DFT results

Compound, Space group, Functional, Strain at the best match to Si(111) that keeps its symmetry [%], Smallest cell that fits Si(111) within 2% [Å²], Strain at the best simple match to Si(111) that keeps its symmetry [%], Strain at the best simple match to Si(111) [%]
Fe2VSi, Fm-3m, DFT (r2SCAN), 3.3, 167, 3.3, 3.3